{"compound": "HoNiGe3", "space_group": "Cmmm", "method": "r²SCAN", "electron–phonon coupling constant λ": 0.46, "percentage of the electron-phonon coupling constant λ from the three lowest branches [%]": 17, "SC transition temperature with 4f magnetism ignored [K]": 0.58, "Tc (anisotropic gap, no 4f moments) [K]": 0.88, "Tc (McMillan, no 4f moments) [K]": 0.66, "Tc (Allen-Dynes, no 4f moments) [K]": 0.67}
{"compound": "Ti3Pt4Sb4", "space_group": "I-42m", "system": "at 300 K", "method": "r²SCAN", "κph ∥ a [W m-1 K-1]": 13, "LTC along the b-axis [W m-1 K-1]": 13, "c-axis lattice thermal conductivity [W m-1 K-1]": 12}
{"compound": "bismuth dioxide", "space_group": "C2/c", "method": "r²SCAN", "hole Fröhlich coupling constant": 3.4, "electron polaron coupling constant α": 1.8}
{"compound": "YPd2Sb", "space_group": "Fm-3m", "method": "r²SCAN+SOC", "remark": "The undoped crystal's own electrons and holes change the coefficient by 10 μV/K or more up to 10²¹ per cm³ at 300 K, up to 10²¹ at 600 K and up to 10²¹ at 900 K, and the second set's often at heavier doping and lower temperature too. Those values, of which some even have their sign reversed, hang on the overlap, and on giving electrons and holes the same relaxation time. HSE06 gives these bands no gap", "thermopower S (undoped, T = 300 K) [uV/K]": -6, "thermopower S (undoped, T = 600 K) [uV/K]": -12, "thermopower S (undoped, T = 900 K) [uV/K]": -15}